Computed values

## Cs4MgAsP in R3m, #160
r²SCAN+D3(BJ) results
remark: doubtful: it includes the strain energy of another functional's geometry
energy of mixing from Cs4MgAs2 and Cs4MgP2 in the R-3m structure: 0.625 meV/atom